{"formula": "rubidium copper manganese bromide (Rb2CuMnBr6)", "sg": "P4/mnc, tetragonal", "xc": "r²SCAN+U+rVV10", "volume [Å³/atom]": 28.8}